Simulation summary

Q: What does rev-vdW-DF2 give for CH2C(CH)OH adsorbed on the Pt (111) facet?
A: The shortest C–Pt bond length between adsorbate and surface is 2.03 Å, the d(C–H) in the adsorbate is 1.10 Å, the largest C-C bond length inside the adsorbate is 1.50 Å, the d(C–O) in the adsorbate is 1.38 Å and the d(O–H) in the adsorbate is 0.98 Å.